DFT results

SrH4N2(110) (I41/amd), film thickness 5.8 Å by DFT-LDA (remark: doubtful: it includes the strain energy of another functional's geometry) → E_surf 0.49 J/m^2
Hf3C2 (R-3m), (11-20) surface, 9.8 Å film by HISS → density of states within about 0.2 eV of the Fermi energy 0.469 states/eV per atom
SrNbIr (P4/nmm), Zr substituting for Nb, 1 in 8 by vdW-DF-cx → density of states within about 0.4 eV of the Fermi energy 0.827 states/eV per atom
NiGa2O4 (Imma), F substituting for O (next to 3 Ga and 1 Ni), 1 in 16 by DFT (PBEsol) (remark: not the ground state; doubtful: the moment doesn't fit the electron count, so bands are partly filled on this k-mesh) → total spin moment per cell 7.292 Bohr magnetons, maximum local spin moment 1.488 Bohr magnetons
wolframite-type TaInO4, Tl_In defect, 25% Tl-doped by HISS → computed widest DOS gap near the Fermi level E_F 5.538 eV, computed energy gap between occupied and unoccupied states 5.538 eV
Ag2GeSTe2 (Cm), Zn substituting for Ag, 1 in 12 by DFT-LDA (remark: doubtful: it includes the strain energy of another functional's geometry) → substitution energy E_sub -0.67 eV
ε-Ni3N by DFT (PBEsol) → atomic volume 9.5 Å³ per atom
AlYO3 (C2/m) by HSE06 hybrid DFT → computed band gap 5.69 eV
YCaBa2Te4 (P2/m), Zr_Y defect, 1 of 4 replaced by r²SCAN+rVV10 (remark: doubtful: it includes the strain energy of another functional's geometry) → substitution energy E_sub 2.28 eV
Nb5Ta7 (Cmmm), Zr_Nb defect (site 3 of 3), 1 of 10 replaced by r2SCAN meta-GGA → density of states within about 0.4 eV of the Fermi energy 1.337 states/eV per atom
L12 Pd3V, Bi_Pd defect, 1 of 24 replaced by DFT (PBEsol) → density of states within about 0.4 eV of the Fermi energy 1.012 states/eV per atom, spin polarisation near the Fermi level 80.15 %, total spin moment per cell 13.71 Bohr magnetons, maximum local spin moment 1.680 Bohr magnetons
AlLaGeO5 (C2/c), neutral V_Al defect, supercell of 48 atoms by CAM-B3LYP (remark: doubtful) → computed widest DOS gap near the Fermi level E_F 2.479 eV
AlGa4Cu3La2 (P-4m2) by DFT (PBEsol) → density of states within about 0.4 eV of the Fermi energy 0.470 states/eV per atom
InAg2BS4(100) (I-4), film thickness 11.1 Å by HSE06 hybrid DFT → average nearest-neighbor distance 2.128 Å, z_max − z_min of the slab's atomic positions 11.11 Å, minimum atomic pair distance r_min 1.877 Å
Al2Ag5CuNi2 (Pm) by MACE-MPA-0 (machine-learned potential) → bulk modulus B_0 91 GPa
PdSe2 (Pa-3) by r2SCAN meta-GGA (remark: doubtful: differences from other cells or methods may come from unequal k-meshes, smearings or other settings) → bulk modulus B_0 91 GPa